Simulation summary

Within r2SCAN-D4//ωB97X-D3(BJ), gaseous CoCp(C2Me2)(CO)⁺ (doublet, cation of: (2-butyne)(carbonyl)(cyclopentadienyl)cobalt) is found to have an E_el(quartet) − E_el(doublet) of 1.07 eV.